Calculated properties

compound  space group  functional  refractive index in r2SCAN  birefringence in r2SCAN
monoclinic AgCdAlTe3  Cm  r²SCAN, on the structure from HSEsol, of the electrons alone, at long wavelengths  2.773  0.037